Calculations on H2CdO2 (Cm) (+2% biaxial strain in the (001) plane) with evGW@r2SCAN yield a calculated lowest direct bandgap of 4.657 eV.
In experiments on unstrained AgGaS2 (I-42d), the band gap is 2.56 eV. With HSE06, we obtain for tetragonal silver thiogallate (-3% equibiaxial strain in (001)) a calculated lowest direct bandgap of 2.252 eV.
With DD-RSH-CAM, we obtain for BaCa2S3 (Immm) a calculated lowest direct bandgap of 3.611 eV.
With HSE06, we obtain for Cd2Hg2S3Se (Pmm2) a calculated lowest direct bandgap of 1.034 eV.